Simulation summary

[DFT (PBEsol)] In2Se2TeS in #12, 2:2 superlattice: E_f = -0.33 eV per atom
[HSE06 hybrid DFT] antiperovskite Ba3SnO in #221: calculated bandgap energy = 0.00 eV
[r2SCAN meta-GGA] Y3ZrIr4 in #123: crystal density = 12.00 g/cm3, average nearest-neighbor distance = 2.888 Å, lattice parameter a = 3.319 Å, cell length c = 14.15 Å, average distance from Ir to its 8 nearest neighbors = 2.942 Å
[DFT (PBEsol)] TaTiMn4B2 in #12, 2:2 superlattice: average distance from Ta to its 15 nearest neighbors = 2.668 Å, average distance from Ti to its 15 nearest neighbors = 2.656 Å